Calculated properties

cubic tin germanide (Sn₁₇Ge₆) in I4̄3m; DFT-r2SCAN; shear modulus: 24 GPa; Young's modulus of elasticity: 61 GPa
CaPbS2 in I41/amd; r2SCAN, without spin-orbit coupling; average electron effective mass: 0.28 mₑ
CsSbP2O7 in C2; DFT-r2SCAN; D_calc: 3.68 g cm⁻³; formation energy with respect to competing phases: 45 meV/atom; E_coh: 4.89 eV/atom
orthorhombic Hf₃CO₄ in Cmcm, temperature: 300; DFT-r2SCAN; κL,c(300 K) from DFT (r2SCAN) + phonon BTE: 15.65 W/(m K)